compound	space group	system	method	remark	result	expt.
hexagonal NbSi2(11-21) surface	P6422, hexagonal	outer planes as cut: NbSi/Si/NbSi2/NbSi at depths of 0.0/0.1/0.4/0.8 Å	optB88-vdW//rev-vdW-DF2	not checked against measurements	electron work function 4.54 eV	NbSi2 (P6222): work function = 4.2 eV
α-quartz SiO2	-	Au in an interstitial position	r2SCAN	-	Bader charge of the Au atom in charge state +2 0.99 e; Bader charge of the Au atom in charge state +1 0.54 e; Bader charge of the Au atom in charge state -1 -0.64 e	-
amorphous InZnO_x (In/Zn = 1/3)	-	O atom (bonded to 1 In and 3 Zn; 3.72 Å from the defect) at interstitial H (charge -1; as H on metal; nearest metals Zn at 1.7 Å, In at 1.9 Å, Zn at 2.6 Å, Zn at 2.8 Å and Zn at 3.2 Å)	r2SCAN	such values missed their lab check; a learned potential made the glass; usually not the lowest form at this charge	¹⁷O quadrupole coupling constant (C_Q) -2.55 MHz; electric field gradient asymmetry parameter 0.70	-
reaction Ru(dmbd)(CO)3* → Ru(CH3C(CH)C(CH2)CH3)(CO)3* + H* on Ru(10-15)	-	dmbd: 2,3-dimethylbutadiene	harmonic transition-state theory on r²SCAN+rVV10//rev-vdW-DF2	the same calculation in rev-vdW-DF2 missed its lab check on barriers; it probably has a faster way to split	log10 k_fwd (s⁻¹) at 200 °C 1.4; log10 k_fwd (s⁻¹) at 300 °C 3.5; log10 k_fwd (s⁻¹) at 400 °C 5.1; log10 of the backward rate constant in site⁻¹ s⁻¹ at 300 °C and unit coverages -13.9; log10 of the reactive sticking probability at 300 °C 0.0	-
gaseous IrClBr⁻	-	triplet, anion of: bromochloroiridium	ωB97X-D3(BJ)	-	harmonic wavenumber of normal mode 1 of 4 in order of increasing frequency 78 1/cm; harmonic wavenumber of normal mode 2 of 4 in order of increasing frequency 78 1/cm; harmonic wavenumber of normal mode 3 of 4 in order of increasing frequency 231 1/cm; harmonic wavenumber of normal mode 4 of 4 in order of increasing frequency 335 1/cm	-
wurtzite Al0.67Sc0.33N with Be on 8.33% of the cation sites and O on 8.33% of the anion sites	-	stress-free, one quasi-random Al28Sc16Be4N44O4 cell	r²SCAN+rVV10	-	ε_11^S (static, ⊥ c) 9.44; κ_33 (static, fixed strain) 14.39	-
amorphous indium gallium zinc oxide (In:Ga:Zn = 1:4:1 in atomic ratio) with interstitial hydrogen	-	E_F at the CBM, referenced to ½H2	HSE06	a learned potential made the glass; not checked against measurements	standard deviation among samples of the formation energy at the energetically most favorable site, charge +1 0.18 eV; sample-to-sample spread (1σ) in the formation energy at the most stable site for charge -1, taking only the hydride form for charge -1 0.27 eV	-
cubic Mo	Im-3m, cubic	freestanding 2.37 nm thick membrane with (100) surface orientation, made, 15 ML, T = 300 K, I ∥ [011]	RPBE on rescaled r²SCAN geometries	not checked against measurements	width-normalised Sharvin conductance G_Sh/W 24.7 G₀/nm; Sharvin conductance per unit area 0.804 ×10¹⁵ S/m²; ratio of ballistic conductance per cross-sectional area to that of the bulk 0.688; conductivity ratio σ/σ_bulk assuming equal, constant relaxation times 0.417	-
otherwise clean Ge(001)-(2×1) surface	-	reaction PH2* → PH* + H* (decomposition of an adsorbed fragment; the group's H moves to a surface Ge atom that is bonded to its site, and its P atom bonds to a surface Ge atom that is bonded to its site) at neighbouring atoms of two dimers in one row (Ge-PH2 and Ge-H), in-plane supercell area 2.56 nm²	rev-vdW-DF2//r²SCAN+rVV10	not checked against measurements	reaction energy, E(products) − E(reactants) -0.02 eV	-
low-density amorphous structure of InGaZnO4 at 4.75 grams per cubic centimetre	-	O atom (bonded to 2 Ga and 1 Zn; 3.61 Å from the defect) at an O vacancy holding one H (charge +1; as H on metal; the missing O was bonded to 2 In and 1 Ga; nearest metals Ga at 1.9 Å, In at 2.4 Å, In at 2.9 Å, Zn at 3.3 Å and Zn at 4.0 Å)	HSE06 on r²SCAN geometries	such values missed their lab check; a learned potential made the glass	¹⁷O quadrupole coupling constant (C_Q) 5.60 MHz	-
diffusion of the Ir self-interstitial along the Σ3 (111)[1-10] symmetric tilt grain boundary in CsCl-type IrAl	-	-	RPBE	not checked against measurements	migration barrier along [1-10] 2.54 eV; migration barrier along [11-2] 2.54 eV; excess migration barrier over bulk for the easiest direction 1.97 eV; migration barrier in the easiest direction minus the bulk's, plus the segregation energy -5.86 eV	-
monoclinic HfO2	P21/c, monoclinic	complex of C at the O position and F at the O position, charge +2, spin 1/2, on the O site with 3 Hf at a mean 2.08 Å and the O site with 3 Hf at a mean 2.08 Å, about C1 symmetry, nucleus: O with 1 C at 1.45 Å and 3 Hf at 2.20 to 2.21 Å, 1.45 Å from the atom with the most spin	HSE06	-	¹⁷O A_iso -11.5 MHz; A_dip(¹⁷O) (A∥ = A_iso + 2A_dip) -12.4 MHz; ¹⁷O quadrupole coupling constant -7.25 MHz; asymmetry parameter η 0.43; local spin population from Voronoi analysis 0.075 electrons; spin-up minus spin-down s occupation in the atom's PAW sphere 0.001 electrons	-
the gas-phase dissociative ionization e⁻ + CH2FCF2 → CH2=CF2 + F⁺ + 2 e⁻	-	parent molecule: 1,1,2-trifluoroethyl radical	ωB97M-V//ωB97X-D3(BJ)	not checked against measurements	0 K thermochemical threshold energy 19.39 eV	-
the Σ3 (110)/(114)[1-10] asymmetric tilt grain boundary in rock-salt HfN	-	-	RPBE	not checked against measurements; a lower structure may exist; the cut leaves faces that lie above the crystal's plain ones	ideal work of separation 3.37 J/m²	-
clean TiN(100)	-	reaction aniline → NHPh* + H* (by N-H scission, with the H going to the surface's N), 1.16 nm² supercell, gas pressure 10 Pa	transition-state theory on rev-vdW-DF2//r²SCAN+rVV10	this method missed its lab check on sticking probabilities; with estimated vibrations	log10 of the rate constant from the adsorbed state in s⁻¹ at 250 °C 5.8	-
a Si dangling bond (backed by three O) near the interface of SiO2 on the polar faces of 4H-SiC	-	4.6 Å into the amorphous SiO2 from interface 1, the Si face, (0001), of 4H-SiC against SiO2, total charge 0, reaction: Si-H + HCl → Si-Cl + H2	r²SCAN+rVV10	one path at one site in one model; the products have a lower arrangement; not checked against measurements	product-state energy referenced to the isolated neutral passivated defect and gaseous HCl -0.82 eV	-
NH2 adsorbed on Si(100)-(2×1), with one F on each dimer atom	-	coverage 0.85 per nm², intact	r²SCAN+rVV10	at best metastable, as a reacted form is lower in r2SCAN+rVV10; a bond of the surface opens	vacuum-level change caused by the adsorbate -0.61 eV; absolute Hirshfeld spin moment of the adsorbate 0.14 μB	-
Si36F8O68 model of FSG (SiOF) containing 7 atom % F	-	one Cl2 molecule, guest in the most stable position of one cell, its centre 3.38 Å from the nearest atom of the empty glass, nearest guest–host pair Cl–F at 2.82 Å	r²SCAN+rVV10	not checked against measurements; the glass is a bond-switching model	E(host + dissolved gas) − E(host) − E(free gas) -0.54 eV; change in zero-point energy on dissolution 0.02 eV	-
extra La atom in methyl-doped organosilicate glass (SiCOH) at one CH3 to three Si	-	Fermi level at the middle of the band gap	PBEsol on r²SCAN geometries	not checked against measurements; the glass is a bond-switching model; a higher charge may be more stable	energetically favoured charge state 1 e	-
bare Co(0001)	-	reaction HfCl4 → HfCl4* (between the inhibitors) at a full inhibitor layer of (dimethylamino)trimethylsilane (bound by SiMe3(NMe2) → SiC5H14N* + ½ H2; 2.0 per nm²), 1.47 nm² cell, gas at 10 Pa	transition-state theory on rev-vdW-DF2//r²SCAN+rVV10	not checked against measurements; from a constrained structure, not a true saddle; the inhibitors move aside, over an unknown barrier; the top may be a constrained point on the way into the layer; with estimated vibrations	log10 of the rate constant from the adsorbed state in s⁻¹ at 250 °C 11.0	-
θ-Al2Cu	-	Ni at the Al position	r2SCAN	not checked against measurements	relaxation volume -7.1 Å3; rate of change of formation energy with (001) in-plane biaxial tensile strain 10 meV/%; strain derivative of the defect formation energy under uniaxial tension along [100] 3 meV/%	-
CH3NC(CH3)O* + O* -> CH3C(O)NCH2* + OH* on Ir (111)	-	-	RPBE//rev-vdW-DF2	-	energy barrier measured from the isolated adsorbed reactants 1.76 eV	-
4H-SiC	P63mc, hexagonal	complex of Mg at the Si position and a C interstitial, 4H polytype, charge -2, Cs symmetry, local vibrational mode: the highest of 3, mainly a stretch of C-C	r2SCAN	-	harmonic wavenumber ν̃ 1620 1/cm; harmonic vibrational wavenumber after ¹²C → ¹³C isotopic substitution of the defect's C 1589 1/cm; wavenumber ν̃ in the harmonic approximation (C-13 replacing one C-12 atom 1.33 Å away from the defect's C) 1589 1/cm	-
reaction WCl2(OH)(g) + e⁻ → WCl(OH)⁺(g) + Cl(g) + 2e⁻	-	-	r²SCAN-D4//ωB97X-D3(BJ)	not checked against measurements	0 K thermochemical threshold energy 11.81 eV	-
AlN with the flat-layer hexagonal structure, held unbuckled	-	at its own relaxed lattice constants	HSE06 on r²SCAN+rVV10 geometries	not checked against measurements	energy difference from the wurtzite phase, E − E_wurtzite 215.9 meV per formula unit	-
InGaZnO4 (R3m) with Hf on 11.1% of the In sites (1.4×10²¹ cm⁻³)	-	crystal with Ga and Zn in separate layers, periodic array of neutral dopants, at the undoped r2SCAN lattice, site symmetry m, no spin-orbit coupling	HSE06 on r²SCAN geometries	this method missed its lab check; another form is close in energy, and other methods may prefer it	Fermi level relative to the valence band maximum 4.228 eV; increase in the optical gap ΔE_g,opt 1.245 eV; electron optical effective mass 0.457 m0; intraband plasma frequency 2.03 eV	-
L12 Pt3Y	-	-	PBEsol	-	unit-cell edge length a 4.063 angstrom	a = 4.075 Å (ordered Cu3Au type)
F_i defect in amorphous In-Ga oxide, cation ratio In:Ga = 2:1	-	site where it relaxes to a fluoride ion in the -1 charge state, F coordinated to Ga (1.98 Å) and In (2.25 Å), Fermi level at the CBM, relative to ½F2	HSE06 (relaxed in HSE06)	a learned potential made the glass; not checked against measurements; one site in one model; includes a lasting rearrangement of the glass	E^f (q = -1) -2.44 eV	-
wurtzite GaN	-	complex of Mg at the Ga position and a Ga vacancy, charge -1, spin 3/2, about C1 symmetry, nucleus: Ga with 4 N at 1.93 to 1.95 Å, 3.85 Å from the atom with the most spin	DD-PBE0 on HSE06 geometries	-	⁶⁹Ga quadrupole coupling constant 10.6 MHz; local spin population from Voronoi analysis -0.003 electrons	-
substrate-free ZrO2 film 8 cation layers thick, cut parallel to the (100) plane of the tetragonal P42/nmc crystal	-	indexing cell 3.6 Å × 3.6 Å × 5.2 Å, NH3 uptake of 1 per 37 Å² per side	r²SCAN+rVV10	not checked against measurements; it may have no barrier to the lower form; sensitive to the arrangement of H; only metastable	ECN of cation layer 7 from the higher-vacuum-level face 6.9; ECN of cation layer 8 from the higher-vacuum-level face 5.9	-
Bi replacing one Se atom in isolated 1L puckered SnSe	-	-	rev-vdW-DF2	-	favored charge state with the Fermi energy at the gap centre -1 e	-
[Pt(OH)3(H2O)3]+ (solvent: water)	-	six-coordinate octahedral, total spin 0	B3LYP-D4/C-PCM with no outer waters	-	highest harmonic frequency 3755 1/cm	-